Computed values

DD-PBE0 on HSE06 geometries run on c-Si, Nb_i defect, charge 0, spin 1/2, about C3v symmetry, nucleus: Nb with 10 Si at 2.45 to 2.81 Å, part of the defect and with the most spin (remark: not checked against measurements; sensitive to the k-mesh) finished: quadrupole coupling eQVzz/h of ⁹³Nb = -18.2 MHz